Computed values

Formula	Space group	System	Theory	Thermopower of the undoped material at 600 K [μV K⁻¹]
tungsten tetraboride	#194	temperature: 600, bands: hse06	Boltzmann transport at a constant relaxation time (r2SCAN's bands fitted to HSE06's, with spin-orbit coupling)	-8